Compound, Symmetry, Method, ΔHf [eV atom⁻¹]
TaMoW6, Cmmm, PBEsol, -0.05